Compound & Case & Functional & Remark & ⁷⁵As isotropic hfcc [MHz] & Axial component T of the As-75 hyperfine tensor (A∥ = a_iso + 2T) [MHz] \\
\hline
GaAs & gallium-on-arsenic antisite defect adjacent to a tellurium atom occupying an arsenic lattice site, charge 0, spin 1/2, about Cs symmetry, nucleus: As with 4 Ga at 2.46 to 2.47 Å, 3.99 Å from the atom with the most spin & PBEsol on HSE06 geometries & the isotropic part lacks core polarization; in a test radical the isotropic part was over 25% off the all-electron value & 43.9 & 21.5 \\